Simulation summary

Calculations on C11H9Cl2NO5 (space group P-1) with r²SCAN+rVV10 yield an electron effective mass m* of 36.00 m0.